Computed values

With r2SCAN+rVV10, we obtain for an isolated slab with 5 metal-atom layers built from bulk ferroelectric Pca21 ZrO₂ in the (111) orientation (1 by 2 cell, polar axis c, positive face gains 3 F⁻ and negative face has as many O swapped out for F per 92 Å² cell) (remark: not checked against measurements) an energy of the crystal that it was cut from relative to the bulk monoclinic (P21/c) phase of 34.8 meV per cation, a vacuum level at the polarization's positive face minus that at its negative face of 0.38 eV and a change in ionisation energy from the bare film (from the bulk band edge, mean of both faces) of -0.53 eV.
Calculations on a free-standing (101) slab of tetragonal (P42/nmc) HfO₂ with 5 cation layers (indexed in a 3.6 × 3.6 × 5.2 Å basis, double-sided H₂O adsorption, 2 per side per 45 Å² cell) with r2SCAN+rVV10 (remark: not checked against measurements) yield an energy of the crystal that it was cut from relative to the bulk monoclinic (P21/c) phase of 127.8 meV per cation.
With LDA on r2SCAN+rVV10 geometries, we obtain for a free-standing (101) slab of tetragonal (P42/nmc) Hf₀.₅Zr₀.₅O₂ with 5 cation layers (Miller indices referred to a 3.6 × 3.6 × 5.2 Å cell, alternating Hf and Zr planes, 3 NH₃ adsorbed per 45 Å² cell on each surface) (remark: not checked against measurements) an energy of the crystal that it was cut from relative to the bulk monoclinic (P21/c) phase of 84.7 meV per cation.